Simulation summary

formula & symmetry & case & theory & surface energy per unit area [J m-2] & experiment \\
\hline
NaGdSSe (112̄0) surface & R3m, No. 160 & 8.1 Å thin film & DFT-PBEsol & 0.8 & - \\
MgZn₂Te₃ (100) surface & Imm2, No. 44 & 4.4 Å thin film & DFT-r2SCAN & 0.3 & - \\
AgS (010) surface & C2/c, No. 15 & 4.2 Å thin film & DFT-PBEsol & 0.8 & - \\
gallium phosphide (GaP) & - & (110) face, 11.7 Å thin film & CHGNet 0.3.0 (machine-learned potential) & 0.4 & surface energy 0.94 J/m² ((110) face, fracture energy, fracture experiments) \\